{"formula": "Nb₃Ru₆MnFe₂", "sg": "Immm", "xc": "r²SCAN", "mean distance from Mn to its 8 nearest neighbours [Å]": 2.693}